Calculated properties

RPBE//r2SCAN+rVV10 run on LaF3(0001) surface, ligand transfer F* + BCl3 → Cl* + BFCl2, which hands Cl to a top La atom (originally bonded to 9 F; already with 1 Cl in place of as many F), 1.33 nm² cell (remark: not checked against measurements) finished: most strongly bound state energy found, relative to the isolated reactants = -0.55 eV
transition-state theory on RPBE//r2SCAN+rVV10 run on otherwise clean Ge(001)-2×1 under −1.5% in-plane strain, reaction BH2* → BH* + H* (decomposition of an adsorbed fragment; the group's H moves to a surface Ge atom that is three or more bonds from its site, and its B atom bonds to a surface Ge atom that is two bonds from its site) at the two atoms of one dimer (Ge-BH2 and Ge-H), 2.48 nm² cell (remark: r2SCAN+rVV10 missed its lab check on barriers; a state with two lone dangling bonds may have a lower, spin-polarized form; the surface rearranged as it relaxed) finished: log k (base 10, s⁻¹), 400 °C = 0.3
r2SCAN molecular dynamics run on hydroxylated monoclinic HfO2(001), with 7.6 bridging OH per nm², then modified (OH replaced by F: 5.7 per nm²), recoil ejection of Hf from the surface, kick along the outward normal to the Hf atom, which has 4 Hf-O and 2 Hf-F bonds to the surface and lies 1.16 Å below the highest atom, 1.06 nm² cell at 0 K, one trajectory after a recoil of 21.52 eV, the departing fragment being the kicked atoms with any ligands that hung on them, less any that have broken away (remark: may be off, as the trajectory didn't conserve energy well) finished: height gained by the departing fragment at t = 110.8 fs = 3.53 Å, height gained by the departing fragment at t = 136.04 fs = 4.01 Å, height gained by the departing fragment at t = 166 fs = 4.50 Å, height gained by the departing fragment at t = 191.5 fs = 5.00 Å, height gained by the departing fragment at t = 221.5 fs = 5.51 Å, height gained by the departing fragment at t = 253 fs = 6.02 Å
r2SCAN ΔSCF run on amorphous In-Ga-Zn-O (In:Ga:Zn = 1:3:2), Zn atom (with a share of the trapped electrons; neighbours O at 1.99, 2.03 and 2.18 Å; nearest metal In at 2.72 Å; 1.41 Å from the defect) at an O vacancy (charge 0; the missing O was bonded to 2 In and 2 Zn; nearest metals Zn at 1.4 Å, In at 1.8 Å, Zn at 2.3 Å, In at 3.1 Å and Zn at 3.2 Å) (remark: not checked against measurements; a learned potential made the glass) finished: Zn 2p core-level binding energy shift relative to the Zn average in the defect-free film = 0.23 eV
LAK on r2SCAN geometries run on P-4m2 InAlP2 with 3.4×10²⁰ Mg atoms/cm³ occupying 3.12% of the Al positions, ordered alloy, periodic array of neutral dopants, at the undoped r2SCAN lattice, no spin-orbit coupling (remark: not checked against measurements) finished: hole–dopant scattering potential (rms matrix element × cell volume) for states 0.48 Å⁻¹ apart and 0.17 eV from the band edge = 100 eV Å³
binary-encounter-Bethe (BEB) theory on G0W0 levels//ωB97X-D3(BJ) run on gaseous TiMe2, name: dimethyltitanium (remark: not checked against measurements) finished: total electron ionization cross section at 50 eV = 11.7 Å², total electron ionization cross section at 70 eV = 12.1 Å², total electron ionization cross section at 100 eV = 11.6 Å², total electron ionization cross section at 200 eV = 9.05 Å², total electron ionization cross section at 500 eV = 5.28 Å², total electron ionization cross section at 1000 eV = 3.19 Å²
rev-vdW-DF2 run on SiH2I2* dissociation to SiH2I* and I* on the Co/Si-terminated CoSi(100) surface at a preadsorbed CO coverage of 3.4 nm⁻², 1.17 nm² cell (remark: this method missed its lab check on clean surfaces' barriers; an adsorbed state may be short-lived) finished: energy barrier for the surface reaction from the adsorbed initial state = 0.43 eV
GGA-PBEsol run on CoAl [Pm-3m], disorder due to antisite defects, long-range order parameter 0.51, where 1 is ordered and 0 random, begun with parallel moments (remark: a cell changed shape, which a film might not allow) finished: minimum interatomic distance r_min for Al-Al pairs = 2.45 Å, shortest Al–Co distance = 2.27 Å, minimum interatomic distance r_min for Co-Co pairs = 2.26 Å
GGA-PBEsol run on bare Mo(110) surface, band of the in-plane vibration of H bonded to three Mo (mixed with the up-and-down vibration of H bonded to three Mo; the higher in wavenumber of 2 such; one mode per cell) at the reacting site after the step aniline → NHPh* + H* (aniline dissociates at a bond to H), 1.1 nm² cell (remark: such values missed their lab check in r2SCAN+rVV10; the product may have lower forms) finished: band position (harmonic approximation) = 860 cm-1
TASK run on vacant N site near the interface of SiO2 on both polar faces of Al0.25Ga0.75N, 5.9 Å into the Al0.25Ga0.75N from interface 2, the N face, (000-1), of Al0.25Ga0.75N against SiO2, at a site bonded to 2 Al + 2 Ga (remark: one site in one model; shallow levels aren't counted) finished: most stable defect charge state with the Fermi energy at the valence-band maximum of Al0.25Ga0.75N = 3 e, equilibrium charge state with EF at the conduction band edge of Al0.25Ga0.75N = -1 e
HSE06 ΔSCF on r2SCAN+rVV10 geometries run on β-Si3N4 (0001) surface without adsorbates, Si atom (in SiH3; bonded to 3 H, and to N of the surface) of reacted Si2H6 (split into SiH2 (on N and Si), H (on Si) and SiH3 (on N and Si)), coverage 0.67 per nm² (remark: not checked against measurements; the surface is metastable, as it has a lower form; other products may be lower) finished: Si 2p3/2 XPS chemical shift referenced to the Si atom bonded to Si and 3 H in the free Si2H6 molecule = 0.94 eV
r2SCAN ΔSCF on r2SCAN+rVV10 geometries run on α-cristobalite SiO2(101) with 4.9 F per nm², C atom (bonded to H, O and 2 C) of intact adsorbed AlMe2(OiPr), coverage 0.61 per nm² (remark: not checked against measurements) finished: C 1s CLS (zero at C attached to H, O and 2 C in gas-phase Me2AlOiPr) = 1.37 eV, initial-state part of the C 1s shift (relative to C bonded to H, O and 2 C in gaseous AlMe2(OiPr)) = 1.94 eV, final-state part of the C 1s core-level shift relative to C bonded to H, O and 2 C in gas-phase AlMe2(OiPr) = -0.57 eV
transition-state theory on RPBE//r2SCAN+rVV10 run on otherwise adsorbate-free GaSb(110) surface, reaction AsH2* + H* → AsH* + H2(g) (elimination from an adsorbed fragment; the group's H leaves with the other site's H) at two bonded surface atoms (Ga-AsH2 and Sb-H), 1.58 nm² cell (remark: not checked against measurements) finished: log k (base 10, s⁻¹), 400 °C = 3.0, log k (base 10, s⁻¹), 550 °C = 4.6, log k (base 10, s⁻¹), 700 °C = 5.8
RPBE//rev-vdW-DF2 run on reaction AlH3(N(CH3)3)* → AlH2(N(CH3)3)* + H* on Al-terminated Al3Ti(110) precovered with 10.0 Cl per nm², 1.4 nm² cell (remark: the layer has a lower arrangement that the search missed; the surface itself rearranges; the layer rearranges into a higher form than its reference, and a lower one may exist; may include a further rebuilding of the surface; any barrier to entering the layer is left out; no saddle, and the path may rise further) finished: apparent activation energy along the proposed path, relative to the reactant in the gas phase = 0.78 eV
r2SCAN+rVV10 on rev-vdW-DF2 geometries run on uncoated rutile-phase TiO2(110), ordered monolayer of the thiol C10H5F17S (R-SH → RS* + H*, R = 1H,1H,2H,2H-perfluorodecyl, H* on a surface anion), 3.49 molecules per nm², 2 per cell (remark: not checked against measurements; sensitive to the slab's thickness; protons moved, so the layer isn't quite the equation's product) finished: reaction energy per molecule relative to the uncoated surface and gas-phase molecules (negative = favorable) = -1.76 eV
r²SCAN run on Ta substituting for Co at the coincidence interface of Si-terminated CoSi2(111) with Ta-terminated WC-type TaN(0001), most stable site, one solute atom per 0.86 nm², matched at 7:12 surface cells, rotated by 10.9°, TaN strained by -2.2% and -2.2% (remark: an idealized interface, with no sites tried inside the TaN) finished: shortest Ta-Si distance from the solute = 2.48 Å, d_min(Ta-Ta) at the solute = 2.83 Å, shortest Ta-Co distance from the solute = 3.20 Å, Bader partial charge of the Ta impurity atom = 0.87 e, Hirshfeld magnetic moment on the Ta solute atom = 0.00 μB, Voronoi volume of the Ta solute = 16.2 Å^3
r2SCAN+rVV10 run on hydroxylated α-Al2O3(0001) surface with 15.3 bridging OH groups per nm², band of the O-H stretch of weakly hydrogen-bonded OH bonded to two Al (the lower in wavenumber of 2 such; 2 modes per cell) at the reacting site after the step Ru(chd)(CO)3 → Ru(chd)(CO)2* + CO (chd = 1,3-cyclohexadiene), 1.4 nm² cell (remark: such values missed their lab check in r2SCAN+rVV10; the product may have lower forms) finished: intensity-weighted band center in the harmonic approximation = 3757 cm-1, harmonic wavenumber with deuterium substituted for hydrogen = 2735 cm-1
PBE0-D3(BJ)/SMD//B3LYP-D4 with no outer waters run on aqueous conversion of [Ce(C6H5O7)(OH)(H2O)4]⁻ (distorted dodecahedral, doublet, ligand bound by 1 alcohol OH and 2 carboxyl O, protonated at coordinated alcohol O) to [Ce(C6H5O7)(OH)(H2O)2]⁻ (octahedral, doublet, ligand bound by 1 alcohol OH and 2 carboxyl O, protonated at coordinated alcohol O), balanced by liquid water; ligand, in any protonation state: citrate (remark: not checked against measurements) finished: change in standard Gibbs free energy at 25 °C = -6.6 kJ mol⁻¹
DD-r2SCAN run on HfZrO4 [Pc], C replacing O (C_O), on the O site with 2 Hf + 2 Zr neighbours at a mean 2.19 Å, net spin 1 μB at charge +3 and 0 μB at charge +2 (remark: it has rearranged away from the named sites) finished: total mass-weighted distortion ΔQ (+3/+2) = 2.93 amu^½ Å, maximum ionic displacement between the +3 and +2 charge states = 0.17 Å
optB88-vdW//rev-vdW-DF2 run on CHCHNH2* → CHCHNH* + H* on Co/Si-terminated CoSi2(110) (remark: not checked against measurements) finished: reaction energy for separately adsorbed reactants and products = -0.48 eV
LAK on r2SCAN geometries run on amorphous In-Ga-Zn oxide (In:Ga:Zn = 10:1:1), O atom (neighbours In at 2.08 Å (which has 5 O), In at 2.18 Å (5 O), In at 2.27 Å (4 O), In at 2.35 Å (5 O); 2.91 Å from the defect) at an O vacancy holding two H (charge 0; as two H on metals; the missing O was bonded to 2 In and 1 Ga; nearest metals In at 1.8 Å, In at 2.1 Å, Ga at 2.9 Å, In at 3.2 Å and In at 3.5 Å) (remark: such values missed their lab check; a learned potential made the glass) finished: electric quadrupole coupling constant C_Q of the O-17 nucleus = 2.15 MHz, EFG asymmetry parameter η = 0.58
r2SCAN on r2SCAN+rVV10 geometries run on 2H-MoS2:Ta (P63/mmc, [Ta] = 5.8×10²⁰ cm⁻³, 3.12% of Mo sites), bulk layered crystal, periodic array of neutral dopants, at the undoped r2SCAN+rVV10 lattice, no spin-orbit coupling (remark: not checked against measurements) finished: Fermi energy measured down from the top of the valence band in the dopant-free host with as many holes and a uniform neutralizing background = 0.320 eV
HSE06 on r2SCAN geometries run on MgZnO2(Pmc21):Ge_Mg 6.25%, 1.3×10²¹ cm⁻³, ordered alloy, periodic array of neutral dopants, at the undoped r2SCAN lattice, no spin-orbit coupling (remark: not checked against measurements; the valence band edge is ill-defined) finished: calculated ⟨E⟩ − E_VBM of the Ge s gap level = 1.87 eV, calculated low-energy edge of the Ge s gap level, E − EV = 1.85 eV, calculated energy of the top of the Ge s gap level above Ev = 1.90 eV, filling of the Ge s level in the gap = 100 %, Ge-atom weight of the Ge s gap level = 34 %
PBEsol ΔSCF on HSE06 geometries run on Al2O3/Si(001), Al atom (bonded to 4 O at 1.82 to 2.04 Å and 1 Al at 2.78 Å; 1.6 Å from the defect's centre; 2.5 Å into the amorphous Al2O3 from the interface) at an O vacancy (charge 0; 2.8 Å into the amorphous Al2O3 from the interface) in a stack (remark: atoms' shifts narrowly missed their lab check; one small model of the interface; the frozen core made Al's shifts 12% off in test molecules) finished: Al 2p core-level shift relative to the same atom in the defect-free structure = -0.35 eV, Al 2p binding-energy shift excluding final-state screening, vs. the same atom with no defect = 0.19 eV, final-state (screening) contribution to the Al 2p binding energy shift relative to the same atom in the defect-free structure = -0.54 eV